1. PbMg2SiP4 (space group I-4): DD-r²SCANH with spin-orbit coupling calculated electronic band gap 1.58 eV
2. MoCaN3 (space group C2/m): r2SCAN calculated electronic band gap 1.17 eV
3. ordered Sn0.5Ge0.5Te (space group R3m): r²SCAN+rVV10 calculated electronic band gap 0.43 eV
4. orthorhombic diantimony triselenide: HSE06 calculated electronic band gap 1.41 eV; vs measured: band gap 1.16 eV (indirect, optical absorption threshold)